Simulation summary

| Compound | Space group | Case | Method | Remark | Result |
|---|---|---|---|---|---|
| MgBe2As2 | P-3m1 | (11-20) surface, 11.3 Å film | DFT (LDA) | - | theoretical E_gap 0.76 eV |
| spinel MnCr₂S₄ | - | neutral Vac(Mn) center, 28 atoms per supercell, pure elements as reference | DFT-PBE | not the ground state | defect formation energy 1.48 eV |
| BVS₄ | #82 | (100) face, 5.1 Å thick film | DFT-HSE06 | - | theoretical minimum vertical band gap 1.596 eV |
| Bi6TeSe5 | P3m1 | Cl substituting for Se (site 4 of 5), 1 in 15 | DFT-PBE | - | theoretical energy separation between the highest filled and lowest empty states 0.000 eV |